First-principles data

Task: estimate the r2SCAN+rVV10 result for Zr3GeO8 (001) (I-42m) with a niobium nitride (100) (Fm-3m) overlayer (remark: this method failed a lab check: work of separation).
Answer: ideal work of separation 1.78 J/m^2

Q: What does r2SCAN+rVV10 give for C2/c Ta2O5(100) on F-43m ZnS(110)?
A: The ideal work of separation is 0.42 J/m^2, the smallest cross-interface atomic separation is 2.05 Å and the interface dipole is -0.29 eV.

Q: What does r2SCAN+rVV10 give for Mg4Ta2O9 (0001) (P-3c1) with an YZn (111) (Pm-3m) overlayer (remark: this method failed a lab check: work of separation)?
A: The ideal work of separation is 2.17 J/m^2.

Task: estimate the r2SCAN+rVV10 result for tungsten disulfide (0001) (P6_3/mmc) with a platinum disulfide (0001) (P-3m1) overlayer.
Answer: ideal work of separation 0.30 J/m^2, smallest cross-interface atomic separation 3.36 Å and interface dipole 0.09 eV